Computed values

With HSE06 hybrid DFT, we obtain for the nitrogen-on-oxygen substitutional defect in amorphous indium-gallium-zinc oxide (In:Ga:Zn molar ratio of 2:1:2) (at an O site originally bonded to Zn at 1.98 Å, In at 2.08 Å, In at 2.09 Å) (remark: a learned potential made the glass; not checked against measurements, and a related check on crystals missed; a single hole may be bound too weakly; one site in one model) a (+/0) level's depth below the conduction band minimum of 0.90 eV, a (0/−) level's depth below the conduction band minimum of 0.53 eV, a (+/0) level relative to the valence band maximum of 1.34 eV and a (0/−) level relative to the valence band maximum of 1.71 eV.

Calculations on an As_O center in monoclinic HfO2 (space group P21/c) (charge -1, on the O site with 3 Hf at 2.04 to 2.14 Å) with r2SCAN meta-GGA (remark: such values missed their lab check) yield an O 1s initial-state CLS (binding-energy scale, perfect-crystal reference) of one atom at a distance of 2.7 Å from the defect centre of -0.49 eV, an initial-state O 1s ΔBE referenced to the defect-free host (1 atom, distance to defect center 2.8 Å, algebraic minimum over 2 nonequivalent sites at that distance) of -0.43 eV, a mean O 1s BE shift vs. defect-free bulk in the initial-state approximation (2 atoms 2.8 Å from the defect centre, higher-valued of 2 groups at this distance) of -0.31 eV, an O 1s core-electron binding energy shift ΔCEBE referenced to defect-free bulk (initial-state model, mean of 2 atoms at a distance of 2.9 Å from the defect centre) of -0.36 eV, an O 1s initial-state CLS (binding-energy scale, perfect-crystal reference) of one atom at a distance of 3.0 Å from the defect centre of -0.14 eV and an O 1s initial-state CLS (binding-energy scale, perfect-crystal reference) of one atom at a distance of 3.1 Å from the defect centre of -0.20 eV.

With PBE0-D3(BJ)//ωB97X-D3(BJ), we obtain for the gas-phase ion-pair formation e⁻ + ZnEt(iBu) → Zn(iBu)⁺ + C2H5⁻ + e⁻ (remark: not checked against measurements) an E_th (thermochemical, 0 K) of 9.81 eV.

Calculations on the gas-phase reaction [In(vinyl)3]2 → 2 In(vinyl)3 with a collision-limit estimate on ωB97M(2)//PBE0-D3(BJ) (remark: not checked against measurements) yield a log10 of an upper bound on the high-pressure rate constant in s⁻¹ at 200 °C of 10.0, a log10 of an upper bound on the high-pressure rate constant in s⁻¹ at 300 °C of 11.6 and a log10 of an upper bound on the high-pressure rate constant in s⁻¹ at 400 °C of 12.6.

With RPBE, we obtain for an Ag_Co center in CoSi2 (space group Fm-3m) (remark: not checked against measurements) a formation energy relative to the most stable Ag site in the extreme Co-rich limit, where a native defect has zero formation energy of 0.01 eV, a formation energy relative to the most stable Ag site in the extreme Si-rich limit, where a native defect has zero formation energy of 0.00 eV and a relative formation energy of Ag (most stable site = 0) at chemical potentials midway between the two limits of 0.00 eV.

Calculations on vacancy-mediated ruthenium diffusion in HfN (space group Fm-3m) (on Hf's site, paired with a vacancy of Hf) with PBEsol on r²SCAN geometries (remark: the same calculation in r2SCAN missed its lab check; a lower path may be missing) yield a diffusion activation energy at constant vacancy concentration of 2.75 eV.

Calculations on Al substituting for Sc at the coincidence interface of Al3Sc(111) with Ti-terminated TiN(111) (one antisite atom per 0.87 nm², matched at 1:4 surface cells, rotated by 0°, TiN strained by -3.4% and -3.4%) with r2SCAN meta-GGA (remark: not checked against measurements; an idealized interface, with no sites tried inside the TiN; the conductor would break within itself first) yield a free-surface segregation energy from a substitutional site in bulk Al3Sc (negative if bound) (antisite atom on the TiN fracture surface) of -0.08 eV.

Calculations on a Ga atom (bonded to 5 O; 2.99 Å from the defect) at interstitial H (charge -1; as H on metal; nearest metals Ga at 1.6 Å, Zn at 1.7 Å, Ga at 2.5 Å, Ga at 3.0 Å and In at 3.0 Å) in amorphous phase of In-Ga-Zn-O with 2:3:1 cation stoichiometry with r2SCAN meta-GGA (remark: such values missed their lab check; a learned potential made the glass; usually not the lowest form at this charge; includes a lasting rearrangement of the glass) yield a ⁷¹Ga quadrupole coupling C_Q (eQV_zz/h) of -8.8 MHz and an electric-field-gradient (EFG) asymmetry η of 0.59.